Task: estimate the ωB97M-V/SMD//B3LYP-D4 result for the third intermediate in the aqueous cleavage of the Ge-N bond of GeF3-NH2 (a cluster model of the oxidised surface of a nitride of Ge) by HF (3 further explicit waters, etchant at 1 mol/L, associative path; at this point: adduct).
Answer: bond order (Wiberg) of the Ge–N linkage to the departing fragment 0.50, intrinsic atomic orbital (IAO) charge on the Ge center 1.85 e, partial charge on the leaving nitrogen from intrinsic atomic orbital analysis -0.75 e and WBI(Ge–O, new bond) 0.42